crystal, space group, system, method, mean outward shift of the defect site's first shell of neighbours [Å], largest shift of a host atom [Å]
WPt2Ge3, Pmc21, "neutral Ge vacancy (next to 2 Ge, 5 Pt and 1 W), 24-atom cell", r2SCAN, -0.028, 0.119
tetragonal Ga2 Sc1 Y2, P4/mbm, "neutral scandium monovacancy, supercell of 30 atoms", r2SCAN, 0.163, 0.165
monoclinic lithium titanium pyrophosphate (LiTiP2O7), P21, "neutral oxygen monovacancy (site 6 of 7), supercell of 44 atoms", r2SCAN, -0.246, 0.515
Ca2SnS4, Pbam, "neutral S vacancy (next to 4 Ca and 1 Sn), 28-atom cell", r2SCAN, 0.018, 0.293
orthorhombic Mo5 W7, Cmmm, "neutral molybdenum on the tungsten site (site 2 of 3), supercell of 24 atoms", r2SCAN, -0.002, 0.003
CoAl5, P3m1, "neutral Al vacancy (site 2 of 10), 48-atom cell", r2SCAN, -0.172, 0.211
orthorhombic Al1 Hf2 Nb1, Cmcm, "neutral niobium on the hafnium site, supercell of 32 atoms", r2SCAN, -0.030, 0.074
tetragonal Ru6 Ta1 Ti1, P4/mmm, "neutral ruthenium monovacancy (next to 8 Ru, 2 Ta and 2 Ti), supercell of 32 atoms", r2SCAN, -0.026, 0.215
In2GaAl3P6, P3m1, "neutral In vacancy (site 2 of 2), 36-atom cell", r2SCAN, -0.244, 0.362
orthorhombic Ag1 O3 Ru1, Pmmm, "neutral oxygen monovacancy (4-fold site), supercell of 30 atoms", r2SCAN, -0.059, 0.177
LaIr2Ga2, P4/nmm, "neutral Ir vacancy (4-fold site), 30-atom cell", r2SCAN, -0.149, 0.169
trigonal S1 Se7 Zn8, P3m1, "neutral zinc monovacancy (site 3 of 8), supercell of 48 atoms", r2SCAN, -0.108, 0.136
tetragonal Fe1 Ga1 Nb1 Ni1, I-4m2, "neutral iron on the niobium site, supercell of 32 atoms", r2SCAN, -0.055, 0.070
orthorhombic Si1 Sr4 Zn3, Pmm2, "neutral zinc monovacancy (site 3 of 3), supercell of 32 atoms", r2SCAN, 0.117, 0.119
orthorhombic Au3 Bi2 Mg8, Cmmm, "neutral magnesium monovacancy (11-fold site), supercell of 26 atoms", r2SCAN, -0.047, 0.177
Mg7ZnO8, Cm, "neutral Mg vacancy (site 6 of 7), 32-atom cell", HSE06, 0.323, 0.354
Ta6Nb2CN3, P2/m, "neutral Ta vacancy (site 1 of 3), 24-atom cell", r2SCAN, 0.043, 0.089
cubic sodium hydride (NaH), Fm-3m, "neutral sodium monovacancy, supercell of 54 atoms", r2SCAN, 0.172, 0.172
hexagonal In1 Sb4 Tl1, P6/mmm, "neutral indium on the thallium site, supercell of 36 atoms", r2SCAN, -0.025, 0.055
LuAlSi, Cmcm, "neutral Al vacancy, 36-atom cell", r2SCAN, -0.021, 0.073
Ti2MoCo9, R3m, "neutral Co vacancy (site 1 of 3), 36-atom cell", r2SCAN, -0.021, 0.134
monoclinic Si1 Y2 Zn5, P21/m, "neutral zinc monovacancy (5-fold site), supercell of 32 atoms", r2SCAN, -0.013, 0.165
trigonal Hf1 S1 Se3 Ta1, P3m1, "neutral tantalum on the hafnium site, supercell of 24 atoms", r²SCAN+D3(BJ), -0.040, 0.044
Ca2HfPt7P3, I-4m2, "neutral Pt vacancy (site 4 of 4), 26-atom cell", r2SCAN, -0.030, 0.072